First-principles data

We ran HSE06 on r2SCAN geometries on an O atom (bonded to 1 In, 1 Ga and 1 Zn; 3.05 Å from the defect) at an O vacancy holding one H (charge -1; as H on metal; the missing O was bonded to 2 In, 1 Ga and 1 Zn; nearest metals Ga at 1.7 Å, Zn at 2.6 Å, In at 2.6 Å, In at 3.0 Å and Zn at 3.4 Å) in low-density a-InGaZnO4 model with ρ = 4.75 g·cm⁻³ (remark: such values missed their lab check; a learned potential made the glass; it may ionize in a larger cell; metals trap two of the electrons, and in HSE06 such forms are almost never as stable as charge +1; includes a lasting rearrangement of the glass) and found that its ¹⁷O QCC (C_Q) is 4.49 MHz.